DFT results

| Compound | Symmetry | Theory | Mean on site force constant (Ba) [N/m] | Mean on site force constant (Si) [N/m] | Mean on site force constant (N) [N/m] |
|---|---|---|---|---|---|
| BaSi6N8 | Imm2 | DFT (r2SCAN) | 76 | 549 | 417 |